* LiSiB (No. 216): HSE06 hybrid DFT computed band gap 0.68 eV
* Al2GeTe (No. 164): HSE06 hybrid DFT computed band gap 0.58 eV